DFT results

| Formula | Space group | Method | Volume [Å³/atom] |
|---|---|---|---|
| CuSbF2Br2 | Pmn21 | PBE+D3(BJ) | 20.0 |